Simulation summary

compound  space group  case  theory  result
FeCo2Pt intermetallic  Fm-3m  using the FeCo2Ge cell parameters  PBE  mean NN distance 2.484 Å; average distance from the Pt site to its 8 nearest neighbors 2.484 Å
Co2BeGa intermetallic  Fm-3m  using the Co2MnGa cell parameters  PBEsol  mean NN distance 2.439 Å; average distance from the Be site to its 8 nearest neighbors 2.439 Å
TaSSe  -  atomically thin sheet  r2SCAN  mean NN distance 2.514 Å; vertical distance between the top and bottom atoms 3.202 Å; a 3.403 Å; average distance from the Ta site to its 6 nearest neighbors 2.536 Å
tin selenide (SnSe)  P42/mmc  using the PtSe cell parameters  r2SCAN  mean NN distance 2.439 Å; average distance from the Sn site to its 4 nearest neighbors 2.439 Å
ordered AlAs0.5Sb0.5  R3m  +2.4% biaxial strain parallel to (10-10), zero out-of-plane strain  PBE  mean NN distance 2.577 Å; shortest center-to-vertex distance in the Sb coordination polyhedron 2.663 Å; largest Sb–ligand distance in the first coordination shell 2.747 Å
NiBiSbTe4  -  sheet  PBE  mean NN distance 2.897 Å; vertical distance between the top and bottom atoms 10.50 Å; a 4.197 Å; average distance from the Ni site to its 6 nearest neighbors 2.758 Å
Ni4Ag3In3  P2/m  +2.25% biaxial strain in the (100) plane, other dimensions held  PBE  mean NN distance 2.625 Å; shortest center-to-vertex distance in the Ni coordination polyhedron 2.591 Å; largest Ni–ligand distance in the first coordination shell 3.041 Å
ordered CaHf0.5Zr0.5O3  P4/mmm  using the Sr2HfZrO6 cell parameters  r2SCAN  mean NN distance 2.232 Å; average distance from the Ca site to its 12 nearest neighbors 2.922 Å